Calculated properties

According to HISS, BaSrSbI [R3m] has a θ_D^el of 158.9 K. At the DFT (PBEsol) level, HfSc2O5 [C2/c, no. 15] shows a θ_D^el of 518.3 K.